With DD-PBE0 on HSE06 geometries, we obtain for a N-on-O substitution paired with a N-on-O substitution in monoclinic ZrO2 (charge -1, spin 1/2, on the O site with 4 Zr at a mean 2.21 Å and the O site with 4 Zr at a mean 2.21 Å, about Ci symmetry, nucleus: Zr with 6 O at 2.05 to 2.30 Å and 1 N at 2.18 Å, 2.18 Å from the atom with the most spin, mean of 2 alike) (remark: this charge is never the stable one; the isotropic part lacks core polarization) an anisotropic component (A∥ − A_iso)/2 of the ⁹¹Zr hyperfine tensor of -2.67 MHz.